First-principles data

Mn2(CO)10 on clean Cu(111), undissociated, 0.67 molecules/nm² / r2SCAN+rVV10 (remark: at best metastable, as a reacted form is lower in r2SCAN+rVV10) / shortest nonbonded distance from adsorbate O to surface Cu: 2.95 Å